We ran SCAN on Li2HCl (No. 166) and found that its effective mass of electrons is 0.48 m_e.
When C2H6N10S2 (No. 2) (under 3 GPa pressure) is calculated with r2SCAN+D3(BJ) (remark: without LO-TO splitting), the highest Γ-point phonon frequency is 3240 cm^-1.
We ran BEEF-vdW on CoOsV6 (No. 200) and found that its atomic volume is 13 Å^3/atom.
When BiSb3S2Se2Te2 (No. 6) is calculated with HSE06+D3, the shortest Se nearest-neighbour distance is 2.933 Å and the distance from selenium to the furthest atom in its first coordination sphere is 3.086 Å.
When La4BiS7 (P-4m2) (at 2 GPa) is calculated with HSE06 hybrid DFT, the calculated E_gap is 0.0 eV.
When ordered Cd0.75Zn0.25Te (No. 160) is calculated with mBJ, the calculated minimum vertical band gap is 1.754 eV.
We ran PET-MAD-S 1.6+D3(BJ) (machine-learned potential) on Sr2ZnPBi (No. 36) and found that its lowest ω_opt(Γ) (< 0 if imaginary) is 51.23 cm^-1.
We ran GW (G₀W₀@HSE06) on K4Na2SbBi (P-6m2) (-1.2% uniaxial strain along [1-100]) and found that its calculated minimum vertical band gap is 0.893 eV.
When PdFe15 (Pm-3m) is calculated with DFT (PBEsol), the atomic volume is 11 Å^3/atom.
When SnNbMo2S8 (No. 38) (uniaxial strain ε = -1.6% along [001]) is calculated with DFT-LDA, the N(E) within ~0.4 eV of EF is 0.459 states/eV per atom.
When Sn2CdO2I2 (No. 12) is calculated with r2SCAN+rVV10, the atomic volume is 25 Å^3/atom.
We ran PBEsol+SOC on Dy3Ag3Si2Ge (P-62m) and found that its calculated E_gap is 0.0 eV.
We ran DFT (PBEsol) on FeLi4P2 (No. 71) and found that its atomic volume is 21 Å^3/atom.
When YSn2 (Cmcm) is calculated with r2SCAN meta-GGA, the distance from yttrium to the furthest atom in its first coordination sphere is 3.468 Å.
When Ni2Se3 (No. 148) (ε_biax = -1% in the (0001) plane) is calculated with r2SCAN meta-GGA, the atomic volume is 17 Å^3/atom.
When ordered Hg0.4Zn0.6Te (No. 119) (ε_biax = +3% in the (001) plane) is calculated with rev-vdW-DF2, the total energy per atom referenced to zero strain is 7.636 meV/atom and the half-trace of the in-plane stress tensor (compression negative) is 1.255 GPa.
We ran r2SCAN+rVV10 on ZnMg3CsPAs2 (No. 25) ((010) plane strained biaxially by -1.5%, remaining dimensions unchanged) and found that its directional harmonic mean hole mass ⟨1/mh*⟩⁻¹ is 0.430 m_e and its optical transition energy (median) is 4.436 eV.
When Sr2Au2Bi (P4/mbm) is calculated with DFT (PBEsol) (remark: without LO-TO splitting), the highest Γ-point phonon frequency is 142 cm^-1.
We ran HSE06 hybrid DFT on TaSn2Se4Te2 (No. 156) (remark: doubtful: it includes the strain energy of another functional's geometry) and found that its E_f is -0.2 eV atom⁻¹.
When Hf6GaAs2 (P3) is calculated with r2SCAN meta-GGA, the atomic volume is 19 Å^3/atom.
We ran WC on HfLiNaTeO6 (No. 146) and found that its calculated E_gap is 3.1 eV.
When Mg4RbSb3 (No. 123) (uniaxial strain ε = +1% along [001]) is calculated with r2SCAN meta-GGA, the calculated E_gap is 1.2 eV.
When Zn2BePbTe4 (No. 156) is calculated with GLLB-SC, the directional harmonic mean hole mass ⟨1/mh*⟩⁻¹ is 0.367 m_e.
When PdK2S2 (No. 36) is calculated with r2SCAN meta-GGA, the atomic volume is 25 Å^3/atom.
When BiBa2H (No. 129) is calculated with r2SCAN meta-GGA, the E_f is -1.0 eV atom⁻¹.
We ran DFT (PBEsol) on PdFe3 (No. 65) and found that its E_f is 0.1 eV atom⁻¹.
We ran MVS on FeCr2 (No. 69) and found that its N(E) within ~0.2 eV of EF is 0.711 states/eV per atom, its average Fermi velocity is 3.969 10⁵ m/s, its spin polarization around the Fermi energy is 24.64 % and its maximum site-projected spin moment is 2.551 μB.
When SnAlNi (No. 216) (lattice parameters set to NiAlGe values) is calculated with r2SCAN meta-GGA, the nearest-neighbor distance averaged over all atoms is 2.419 Å and the average distance from the Sn site to its 4 nearest neighbors is 2.419 Å.
When Cd3MgSe3Te (No. 38) is calculated with r2SCAN-L, the atomic volume is 30 Å^3/atom.
When Al2Mo (No. 139) is calculated with r2SCAN meta-GGA, the crystal density is 5.467 g cm⁻³, the nearest-neighbor distance averaged over all atoms is 2.676 Å, the length of lattice vector a is 3.220 Å, the cell length c is 8.783 Å and the average distance from the Mo site to its 8 nearest neighbors is 2.676 Å.
When RuOs3Ta12 (No. 139) is calculated with BEEF-vdW (remark: doubtful: it includes the strain energy of another functional's geometry), the E_f is -0.3 eV atom⁻¹.
When CdBa2O3 (No. 139) is calculated with DFT-LDA, the directional harmonic mean hole mass ⟨1/mh*⟩⁻¹ is 0.975 m_e.